Computed values

Compound & Theory & Remark & log₁₀ of the forward rate constant kf (s⁻¹) at 200 °C & log₁₀ of the forward rate constant kf (s⁻¹) at 300 °C & log₁₀ of the forward rate constant kf (s⁻¹) at 400 °C \\
\hline
the reaction CHC* → CH* + C* on Si-terminated tetragonal MoSi2(112) & harmonic transition-state theory on RPBE//rev-vdW-DF2 & a much lower path may exist & -9.1 & -5.2 & -2.4 \\